formula & theory & remark & energy of substitutional Mg relative to the lowest-energy Mg configuration there [eV] & energy of the Mg_Cu–v_Cu pair above the most favourable Mg configuration there [eV] \\
\hline
Mg diffusion in bulk Cu & RPBE+D4 & the same calculation in r2SCAN missed its lab check & 0.00 & 1.54 \\